Computed values

| Crystal | System | Method | Result |
|---|---|---|---|
| gaseous Ir(EtCp)(CO) | - | ωB97M-V//ωB97X-D3(BJ) | ground-state spin multiplicity 3 |
| gaseous TaClBr2⁻ | anion of: dibromochlorotantalum | ωB97M-V//ωB97X-D3(BJ) | spin multiplicity of the ground state 4 |